First-principles data

- Gd2Cl3 in C2/m: r²SCAN+rVV10 elastic constant (C44) 16.4 GPa, elastic constant (C55) 18.6 GPa, elastic constant (C66) 22.5 GPa, elastic constant (C15) 5.9 GPa, elastic constant (C25) 4.8 GPa, elastic constant (C35) 9.7 GPa